We ran DFT (r2SCAN) on tetragonal intermetallic CrRh$_{2}$Pt (P4/mmm, tetragonal) and found that its magnetization M is 0.0 μB/atom.
When monoclinic Mg$_{3}$Be$_{7}$H$_{20}$ (magnesium beryllium hydride) (P2$_{1}$, monoclinic) is calculated with r2SCANh, the magnetization M is 0.0 μB/atom.
We ran r2SCAN+U+rVV10 on monoclinic Ni$_{3}$Ti$_{5}$Cl$_{24}$ (nickel titanium chloride) (C2/m, monoclinic) (remark: the magnetic order is undecided) and found that its magnetization M is 0.1 μB/atom.
We ran r2SCAN+U on orthorhombic MgNiMnO$_{4}$ (magnesium nickel manganese oxide) (Pmma, orthorhombic) and found that its magnetization M is 0.0 μB/atom.
We ran DFT (r2SCAN) on La3ScGe3 (Cc) (remark: the magnetic order is undecided) and found that its magnetization M is 0.0 μB/atom.
We ran DFT (r2SCAN) on monoclinic intermetallic Co$_{3}$In (P2$_{1}$/m, monoclinic) (remark: the magnetic order is undecided) and found that its magnetization M is 1.3 μB/atom.
When tetragonal Co$_{2}$TaO$_{6}$ (cobalt tantalum oxide) (P4$_{2}$/mnm, tetragonal) is calculated with DFT (r2SCAN), the magnetization M is 0.1 μB/atom.
When monoclinic Mn$_{5}$Al$_{2}$Si$_{3}$ (manganese aluminum silicide) (P2$_{1}$, monoclinic) is calculated with DFT (r2SCAN), the magnetization M is 1.2 μB/atom.
We ran DFT (r2SCAN) on tetragonal intermetallic Mn$_{2}$IrGa (I$\bar{4}$m2, tetragonal) and found that its magnetization M is 0.0 μB/atom.
When monoclinic LaZr$_{3}$N$_{5}$ (lanthanum zirconium nitride) (C2/m, monoclinic) is calculated with DFT (r2SCAN), the magnetization M is 0.0 μB/atom.
When triclinic Cs$_{8}$Pb$_{3}$Sn$_{2}$S$_{4}$ (cesium lead tin sulfide) (P1, triclinic) is calculated with r2SCAN+rVV10, the magnetization M is 0.0 μB/atom.
When orthorhombic Mg$_{2}$TcO$_{4}$ (magnesium technetium oxide) (Imm2, orthorhombic) is calculated with DFT (r2SCAN), the magnetization M is 0.0 μB/atom.
When orthorhombic BaMn$_{3}$S$_{4}$ (barium manganese sulfide) (Ama2, orthorhombic) is calculated with DFT (r2SCAN), the magnetization M is 0.0 μB/atom.
When monoclinic Mg$_{4}$Hf$_{4}$V$_{3}$N$_{11}$ (magnesium hafnium vanadium nitride) (C2/m, monoclinic) is calculated with DFT (r2SCAN), the magnetization M is 0.0 μB/atom.
We ran DFT (r2SCAN) on tetragonal Ti$_{4}$N$_{5}$ (titanium nitride) (I4/m, tetragonal) and found that its magnetization M is 0.0 μB/atom.
We ran DFT (r2SCAN) on tetragonal intermetallic MnIrPt (P4mm, tetragonal) and found that its magnetization M is 0.0 μB/atom.
When GeRuO4 (P21/c) is calculated with DFT (r2SCAN), the magnetization M is 0.0 μB/atom.
We ran r2SCAN+rVV10 on PbSnTe2 (P4/mmm) and found that its magnetization M is 0.0 μB/atom.
When Zr3Mo2Co2Si2 (P4/nmm) is calculated with DFT (r2SCAN) (remark: the magnetic order is undecided), the magnetization M is 0.3 μB/atom.
We ran r2SCAN+rVV10 on monoclinic NiSbSi$_{2}$ (C2/m, monoclinic) and found that its magnetization M is 0.0 μB/atom.
When Sn3Se5 (Pnma) is calculated with r2SCAN+rVV10, the magnetization M is 0.0 μB/atom.
When tetragonal Ga$_{2}$N$_{3}$Si (I$\bar{4}$m2, tetragonal) is calculated with DFT (r2SCAN), the magnetization M is 0.0 μB/atom.
We ran DFT (r2SCAN) on orthorhombic intermetallic ZrMnOs (Imma, orthorhombic) and found that its magnetization M is 0.0 μB/atom.
When monoclinic intermetallic BaTaAg (P2$_{1}$/m, monoclinic) is calculated with DFT (r2SCAN), the magnetization M is 0.0 μB/atom.